formula; symmetry; functional; result
CoFe3; Cmmm, no. 65; r2SCAN; "electrons per atom (filled shells, Fe 3d) 6.8; band centre from the Fermi level (filled shells, Fe 3d) -2.47 eV; electrons per atom (filled shells, Co 3d) 7.7; band centre from the Fermi level (filled shells, Co 3d) -2.99 eV"
Sc2ZrCu4Si4; Immm; r2SCAN; "electrons per atom (filled shells, Si 3p) 3.4; band centre from the Fermi level (filled shells, Si 3p) -3.68 eV"